At the hybrid DFT (HSE06) level, Ni substituting for Zn (site 1 of 2) in ZnAs2 (P21/c) (1 in 8) (remark: doubtful: it includes the strain energy of another functional's geometry) shows a substitution energy of 0.72 eV. At the DFT (PBEsol) level, a (100) surface slab of V3Ga2 (thickness: approx. 10 Å) shows a work function of 4.44 eV. According to hybrid DFT (HSE06), S substituting for O (site 1 of 6) in Y4Zr3O12 (P-1) (1 in 24) has a lattice constant a of 6.285 Å, a lattice constant b of 6.464 Å, a lattice constant c of 6.562 Å, a mean distance from the doped site to its 3 nearest neighbours of 2.557 Å and a change in volume per atom of 2.351 %. At the r2SCAN+rVV10 level, a V_Nb^{×} center in NbWTe4 (P-3m1) (48-atom host supercell) shows a mean outward shift of the defect site's first shell of neighbours of 0.030 Å. According to r2SCAN+SOC, the (101) surface of Ta4NbIr5 (P4/mmm) (11.3 Å film) (remark: doubtful: it includes the strain energy of another functional's geometry) has a surface energy of 2.99 J/m2. At the r2SCAN+SOC level, a Pd_Au center in Sc2AuAl3 (R-3m) (1/8 substitution) shows a density of states within about 0.4 eV of the Fermi level of 0.652 states/eV per atom. According to r2SCAN+SOC, an Y2ScN3(11-20) slab (P-3m1) (thickness t = 8.4 Å) has an ionization energy of 2.83 eV. According to DFT (PBEsol), a V_In^{×} center (next to 9 In and 3 Sn) in In5Sn (R32) (24-site supercell, μ_Sn at the Sn-rich limit) has a defect formation energy of 0.43 eV. According to rev-vdW-DF2, Ge2ZrSnS2Se6 (P1) (remark: doubtful: the cell and its end members may not have kept one structure) has an energy of mixing from GeSnSSe3 and GeZrSSe3 in the Cm structure of 14.73 meV/atom. According to DFT (r2SCAN), a RbICl(100) slab (P-1) (thickness t = 4.6 Å) has a mean distance to the nearest neighbour of 2.996 Å, a distance between the film's outermost nuclei of 2.301 Å and a shortest distance between two atoms of 2.790 Å. At the PET-MAD-S 1.6 (machine-learned potential) level, RbNaHgF6 (P312) shows a volume of 19.5 Å³/atom. According to DFT (PBEsol), a D019 Ni3Sn(0001) slab (thickness t = 6.3 Å) has a surface energy of 1.68 J/m2.